crystal & system & functional & remark & area-normalised count of contacts from film hydrogen to electrode tungsten [per nm²] & closest H(film)···W(electrode) contact [Å] & average H–W contact length (H in the film, W in the electrode) [Å] & area-normalised count of contacts from film oxygen to electrode tungsten [per nm²] & closest O(film)···W(electrode) contact [Å] & average O–W contact length (O in the film, W in the electrode) [Å] \\
\hline
short-circuited W(110)/Hf$_{0.5}$Zr$_{0.5}$O$_{2}$(001)/W(110) capacitor with a polar Pca2_1 film & 8 cation planes thick, ordered alloy, bcc W strained to fit the film, abrupt single-domain model, polarization counted from cubic fluorite, with 1/2 H added for each outermost cation at its top interface, polarized away from the top interface, at the interface that the polarization points away from & r2SCAN+rVV10 & not checked against measurements & 7.6 & 1.80 & 1.95 & 17.7 & 2.07 & 2.18 \\